compound, space group, case, functional, remark, result
reaction Al(CH3CH(CH2)CH3)2(iPr-amd)* → Al(CH3CH(CH2)CH3)2* + iPr-amd* on Al-terminated θ-CuAl2(001), -, "iPr-amd: N,N'-diisopropylacetamidinate", RPBE//rev-vdW-DF2, "the reactant is unbound in this method, so this means little", reaction barrier measured from the adsorbed reactant 1.07 eV
the gas-phase dissociative electron attachment e⁻ + IrCl(PF3) → IrCl + PF3⁻, -, -, B2GP-PLYP-D3(BJ)//ωB97X-D3(BJ), not checked against measurements, thermochemical threshold at 0 K 2.88 eV
loss of OH from SnH2(OH) to give SnH2 in the gas phase, -, -, CCSD(T)//ωB97X-D3(BJ), not checked against measurements, bond cleavage energy at 0 K 2.73 eV
self-trapped holes (a peroxide at charge +2) in amorphous In-Ga-Zn oxide (In:Ga:Zn = 4:1:1), -, "on atoms within a few Å of an O site at the top of the valence band, originally bonded to Ga at 1.83 Å, Zn at 1.94 Å, Zn at 2.10 Å, In at 2.17 Å", DD-PBE0, "a learned potential made the glass; not checked against measurements, and a related check on crystals missed; a single hole may be bound too weakly; one site in one model; includes a lasting rearrangement of the glass; a lower form of another sort isn't counted", trap depth E_c − E_t (2+/+) 1.11 eV; trap depth E_c − E_t (+/0) 2.18 eV; trap level E_t − E_v (2+/+) 1.85 eV; trap level E_t − E_v (+/0) 0.78 eV
the gas-phase dissociative electron attachment e⁻ + Ru(allyl)I(CO) → Ru(allyl)(CO)⁻ + I, -, -, r2SCAN-D4//ωB97X-D3(BJ), not checked against measurements; a ground state's spin is unsure, thermochemical threshold at 0 K 1.97 eV
gas-phase reaction Sb(NEtMe)3 → Sb(NHMe)(NEtMe)2 + C2H4, -, -, ωB97M-V//PBE0-D3(BJ), not checked against measurements, 298 K reaction enthalpy 79.7 kJ mol⁻¹; ΔG_rxn at 298 K and 1 bar 29 kJ mol⁻¹; ΔG_rxn at 500 K and 1 bar -7 kJ mol⁻¹; ΔG_rxn at 700 K and 1 bar -43 kJ mol⁻¹
fluorosilicate glass (SiOF) with 7% F (modelled as Si36F8O68), -, "reaction Si-F + HCl → Si-Cl + HF of one molecule with one Si-F bond, at one 1.58 Å bond picked for a low transition state, with the attacked Si bonded to F at 1.58, O at 1.60, O at 1.61 and O at 1.61 Å, and the leaving F to 1 Si", PBE0-D3(BJ) on r2SCAN+rVV10 geometries, "barely checked against measurements; the glass is a bond-switching model; probably about 0.2 eV too low, to judge by coupled cluster on molecules", saddle-point energy (isolated molecule + pristine glass taken as zero) 1.51 eV; barrier to reaction from the molecule's energetically most favourable state beside the bond 1.70 eV
AlMe2Cl adsorbed on bare β-Si3N4(10-10), -, "coverage 0.76 per nm², reacted: split into AlCH3 (on N), CH3 (on Si) and Cl (on Si), 1 Al-C and 1 Al-Cl bonds opened", rev-vdW-DF2//r2SCAN+rVV10, "not checked against measurements; counts from the monomer, though the vapour can be largely dimers", "reactive chemisorption energy, gas-phase reference (negative = exothermic) -7.01 eV"
amorphous In-Ga-Zn-O (In:Ga:Zn = 1:3:2), -, "24 Zn atoms, melt-quench model no. 3, without defects", r2SCAN with semicore states, such values missed their lab check; a learned potential made the glass, overall mean magnitude of the ⁶⁷Zn NMR quadrupolar coupling C_Q 23.1 MHz; average magnitude of C_Q(⁶⁷Zn) for the 15 Zn atoms bonded to 4 O 22.0 MHz; average magnitude of C_Q(⁶⁷Zn) for the 7 Zn atoms bonded to 5 O 17.8 MHz
SiO2 on Si(001), -, mean line of the regular Si atoms inside the amorphous SiO2 in a stack, r2SCAN ΔSCF on HSE06 geometries, one small model of the interface; includes this model's interface dipole, "Si 2p XPS peak position in binding energy (Si VBM at zero, calibrated to one measured peak) 103.50 eV"
the gas-phase dissociation FeI(CO)3⁻ → Fe(CO)3 + I⁻, -, -, ωB97M-V//ωB97X-D3(BJ), not checked against measurements; a ground state's spin is unsure, energy change on dissociation at 0 K 2.16 eV
4H-silicon carbide, -, "carbon–nitrogen defect pair (C_i–N_i), 4H polytype, charge +1, on the Si site with 4 C at 1.89 to 1.90 Å and the C site with 4 Si at 1.88 to 1.90 Å, atom: C with 2 C at 1.34 to 1.42 Å and 1 Si at 1.71 Å, part of the defect", HSE06 ΔSCF on r2SCAN geometries, such values missed their lab check, ΔE_B(C 1s) relative to the perfect-crystal C site average 0.80 eV
fluorinated (-111) surface of monoclinic HfO2 with 18.3 F atoms per nm², -, "reaction Hf* + 4 F* + 2 HCOOH(g) → Hf vacancy + HfF2(HCOO)2(g) + 2 HF(g) at a top Hf atom (originally bonded to already come out onto the surface, 6.3 Å from its site, and has 6 F), surface: rebuilt, cell area: 1.31 nm²", HSE06-D3(BJ)//r2SCAN+rVV10, "r2SCAN+rVV10 missed its lab check on which materials etch; the surface has many rebuilt forms, and lower ones may exist; the surface is metastable, as it has a lower form", overall reaction energy per removed atom 2.98 eV
previously adsorbate-free noncrystalline InGaZnO4 surface in which 6.0 oxygen atoms per nm² have been exchanged for sulfur, -, 1.16 nm² supercell, r2SCAN+rVV10, "a rebuilt layer, which a real surface needn't reach; one patch of a glass that a learned potential made", "VBM of the upper half of the slab vs. vacuum -6.77 eV; lowest unoccupied eigenvalue of the upper half of the slab, aligned to the vacuum level -5.09 eV"
gas-phase reaction Hf(NEt2)4 + HF → HfF(NEt2)3 + HNEt2, -, -, r2SCAN-D4//PBE0-D3(BJ), not checked against measurements; the reactants first form a complex; the barrier from the reactants' complex may be much higher, one-step activation enthalpy at 298 K relative to the separated reactants -51.3 kJ mol⁻¹
amorphous In-Ga-Zn-O (In:Ga:Zn = 1:1:2), -, "O atom (bonded to 1 In, 1 Ga and 2 Zn; 3.65 Å from the defect) at an O vacancy holding one H (charge +1; as H on metal; the missing O was bonded to 1 In and 2 Zn; nearest metals Zn at 1.8 Å, Zn at 1.9 Å, In at 2.8 Å, Zn at 2.8 Å and Zn at 3.3 Å)", DFT-r2SCAN, such values missed their lab check; a learned potential made the glass, ¹⁷O quadrupolar coupling constant C_Q -3.08 MHz; EFG tensor asymmetry 0.55
AlOs, "Pm-3m, no. 221", chlorine substitutional on osmium (Cl_Os), PBEsol + defect scattering theory, not checked against measurements; spin-orbit coupling would change it, dilute-limit defect resistivity per at.% 11.5 μΩ cm per at.%
interstitial Ca atom in a-SiOₓ (x = 1.5), -, "in the +1 charge state, mean over the most stable site of each cell", DFT-r2SCAN, this method missed its lab check; the glass is a bond-switching model, nearest-neighbor distance of Ca 2.37 Å
the aqueous cleavage of the Si-Si bond of Si(SiH3)(PH2)(OH)-SiH3 (a cluster model of silicon with phosphorus) by OH⁻, -, "3 further explicit waters, etchant at 1 mol/L, associative path", LC-ωPBE-D3(BJ)/SMD//B3LYP-D4, this method missed its lab check; the change with temperature is unreliable, log10 of the per-bond transition state theory rate in s⁻¹ at 80 °C in 1 M etchant 3.3
beta-Ga2O3 (C2/m) containing 1.6×10²¹ iodine atoms per cubic centimeter in place of 2.78% of its oxygen atoms, -, "periodic array of neutral dopants, site beside 3 Ga (1 of them tetrahedral), at the undoped r2SCAN lattice, no spin-orbit coupling", DFT-r2SCAN, the same calculation in HSE06 missed its lab check; forms that distort the whole host were lower, "a-axis optical mass m*_opt (undoped host, rigid bands, same electron concentration) 0.501 m_e; rigid-band optical effective mass of the undoped host along the b axis at the same electron density 0.479 m_e; optical mass m*_opt normal to the ab plane (undoped host, rigid bands, same electron concentration) 0.475 m_e"
Ru(0001) with a quarter monolayer of atomic oxygen adsorbed at hcp hollows in a (2×2) arrangement, -, "surface Ru atom (bonded to 9 Ru, and to Cl of the adsorbate; 1.2 Å below the adsorbate-free surface's top heavy atom; one of 2 alike) beside reacted SiMe3Cl (split into C3H9Si (on O) and Cl (on Ru)), at a coverage of 0.99/nm²", RPBE ΔSCF on r2SCAN+rVV10 geometries, "its lab check passed, but had no case like this; other products may be lower", ruthenium 3d5/2 electron binding energy below the Fermi level after calibration against a single experimental peak 279.66 eV; Ru 3d5/2 core-level shift with respect to the substrate line -0.34 eV
isolated slab with 4 metal-atom layers built from bulk P42/nmc HfO2 in the (001) orientation, -, "indexed with a = 3.6 Å, b = 3.6 Å, c = 5.2 Å, coverage of 2 H2O per 25 Å² on each surface", HSE06 on r2SCAN+rVV10 geometries, not checked against measurements, "relative energy of the parent bulk polymorph, referenced to bulk monoclinic P21/c 154.7 meV per cation"
aqueous [Ce(NH3)(H2O)8]⁴⁺, -, "tricapped trigonal prismatic, singlet", B3LYP-D4/C-PCM with no outer waters, -, harmonic wavenumber of the highest-frequency mode 3818 cm-1
an isolated pair of neutral Pd and Ag atoms, -, "lowest electronic state found, relative to the separate atoms", scalar-relativistic PBE0, not checked against measurements, energy relative to the separated atoms at R = 0.8 Å 584.9 eV; energy relative to the separated atoms at R = 0.9 Å 356.5 eV; energy relative to the separated atoms at R = 1 Å 227.4 eV; energy relative to the separated atoms at R = 1.1 Å 147.1 eV; energy relative to the separated atoms at R = 1.2 Å 96.33 eV; energy relative to the separated atoms at R = 1.3 Å 62.36 eV